According to r²SCAN+rVV10, AlHF$_2$ (C2/c) has a cell volume per atom of 9.9 Å^3/atom.

At the r2SCAN meta-GGA level, wurtzite-stannite CdLi$_2$GeS$_4$ shows a formation energy from the elements of -1.00 eV/atom.

According to r2SCAN meta-GGA, SnZrCsF$_7$ (P$\bar{1}$) has a calculated density of 4.38 g/cm3 and a cohesive energy per atom of 4.96 eV/atom.

At the r²SCAN level, (As, Cl)-codoped ZnTe (10^18.3 and 10^17 cm⁻³, respectively) grown at 625 °C and an anion share of 0.8 (remark: in holes, at the solubility limit) shows a log10 of the maximum achievable doping in cm⁻³ of 18.91.